| formula | system | theory | max. harmonic vib. freq. [1/cm] |
|---|---|---|---|
| aqueous [YF5(H2O)]²⁻ | octahedral, singlet | B3LYP-D4/C-PCM with no outer waters | 3838 |
| [ReO3(HO2)(H2O2)(H2O)](aq) | distorted octahedral, singlet, ligand bound by 1 O and 1 OH, protonated at O ×2 and coordinated O; ligand, in any protonation state: peroxide | B3LYP-D4/C-PCM with no outer waters | 3801 |
| [Zr(C2H4NO2)(OH)3(H2O)](aq) | distorted octahedral, singlet, ligand bound by 1 O on N and 1 carbonyl O, protonated at amide N; ligand, in any protonation state: acetohydroxamate | B3LYP-D4/C-PCM with no outer waters | 3846 |
| [ZnF(OH)(H2O)3](aq) | trigonal-bipyramidal geometry, singlet state | B3LYP-D4/C-PCM with no outer waters | 3836 |